DFT results

the protolytic elimination of HF from InF3 + CH3SH to form In(CH3S)F2 in the gas phase was studied in ωB97X-D3(BJ), where its In-F distance (reacting bond in the first reactant) equals 1.92 Å, its In-F Mayer bond order (reacting bond in the first reactant) equals 0.91, its Hirshfeld charge on the In in the first reactant equals 0.99 e, its H-S distance (reacting bond in the second reactant) equals 1.34 Å and its H-S Mayer bond order (reacting bond in the second reactant) equals 0.98.
the post-reaction complex of the gas-phase protolysis InCl2F + HCl → InCl3 + HF (singlet) was studied in ωB97X-D3(BJ), where its In-F distance (bond that the reaction breaks) equals 2.39 Å, its In-F Mayer bond order (bond that the reaction breaks) equals 0.21, its H-Cl distance (bond that the reaction breaks) equals 2.38 Å, its H-Cl Mayer bond order (bond that the reaction breaks) equals 0.07, its In-Cl distance (bond that the reaction forms) equals 2.33 Å and its In-Cl Mayer bond order (bond that the reaction forms) equals 0.92.